Compound	Symmetry	Method	Remark	Result
Sr3Mg7Ga4	#12	r²SCAN	-	44 component of the elastic stiffness tensor in Voigt notation 38.8 GPa; 55 component of the elastic stiffness tensor in Voigt notation 14.9 GPa; 66 component of the elastic stiffness tensor in Voigt notation 32.8 GPa; 15 component of the elastic stiffness tensor in Voigt notation -4.7 GPa; 25 component of the elastic stiffness tensor in Voigt notation -1.6 GPa; 35 component of the elastic stiffness tensor in Voigt notation 7.4 GPa
La2PtGa	#11	r²SCAN	-	46 component of the elastic stiffness tensor in Voigt notation 0.6 GPa
Y3RuGa3	C2/m	r²SCAN	-	44 component of the elastic stiffness tensor in Voigt notation 58.2 GPa; 55 component of the elastic stiffness tensor in Voigt notation 39.2 GPa; 66 component of the elastic stiffness tensor in Voigt notation 46.6 GPa; 15 component of the elastic stiffness tensor in Voigt notation -11.7 GPa; 25 component of the elastic stiffness tensor in Voigt notation 9.5 GPa; 35 component of the elastic stiffness tensor in Voigt notation 2.0 GPa
PdAuAl4	#123	r²SCAN	-	11 component of the elastic stiffness tensor in Voigt notation 177 GPa; 12 component of the elastic stiffness tensor in Voigt notation 79.8 GPa; 13 component of the elastic stiffness tensor in Voigt notation 97.2 GPa; 33 component of the elastic stiffness tensor in Voigt notation 161 GPa; 44 component of the elastic stiffness tensor in Voigt notation 49.3 GPa; 66 component of the elastic stiffness tensor in Voigt notation 32.2 GPa
V2GaC	#166	r²SCAN	-	11 component of the elastic stiffness tensor in Voigt notation 326 GPa; 12 component of the elastic stiffness tensor in Voigt notation 74.5 GPa; 13 component of the elastic stiffness tensor in Voigt notation 95.6 GPa; 33 component of the elastic stiffness tensor in Voigt notation 317 GPa; 44 component of the elastic stiffness tensor in Voigt notation 71.9 GPa; 14 component of the elastic stiffness tensor in Voigt notation 10.5 GPa
Ta3C	#166	r²SCAN	-	11 component of the elastic stiffness tensor in Voigt notation 428 GPa; 12 component of the elastic stiffness tensor in Voigt notation 181 GPa; 13 component of the elastic stiffness tensor in Voigt notation 127 GPa; 33 component of the elastic stiffness tensor in Voigt notation 465 GPa; 44 component of the elastic stiffness tensor in Voigt notation 35.3 GPa; 14 component of the elastic stiffness tensor in Voigt notation 62.4 GPa
SrIn2S4	#70	r2SCAN+rVV10	-	11 component of the elastic stiffness tensor in Voigt notation 103 GPa; 12 component of the elastic stiffness tensor in Voigt notation 26.0 GPa; 13 component of the elastic stiffness tensor in Voigt notation 22.8 GPa; 22 component of the elastic stiffness tensor in Voigt notation 60.0 GPa; 23 component of the elastic stiffness tensor in Voigt notation 24.2 GPa; 33 component of the elastic stiffness tensor in Voigt notation 68.0 GPa
Zn2NF	#33	r²SCAN	-	44 component of the elastic stiffness tensor in Voigt notation 24.7 GPa; 55 component of the elastic stiffness tensor in Voigt notation 26.3 GPa; 66 component of the elastic stiffness tensor in Voigt notation 17.1 GPa
Fe2Se3S	#6	r²SCAN	-	46 component of the elastic stiffness tensor in Voigt notation -0.9 GPa
Zn3SnF8	Cm	r²SCAN	elastically unstable	44 component of the elastic stiffness tensor in Voigt notation 9.3 GPa; 55 component of the elastic stiffness tensor in Voigt notation 9.3 GPa; 66 component of the elastic stiffness tensor in Voigt notation -1.4 GPa; 15 component of the elastic stiffness tensor in Voigt notation -10.4 GPa; 25 component of the elastic stiffness tensor in Voigt notation -1.2 GPa; 35 component of the elastic stiffness tensor in Voigt notation -3.7 GPa
Sc2ZrFe	Cmcm	r²SCAN	-	44 component of the elastic stiffness tensor in Voigt notation 27.5 GPa; 55 component of the elastic stiffness tensor in Voigt notation 33.9 GPa; 66 component of the elastic stiffness tensor in Voigt notation 48.7 GPa
Cs4InBr5	#79	r2SCAN+rVV10	-	16 component of the elastic stiffness tensor in Voigt notation -6.4 GPa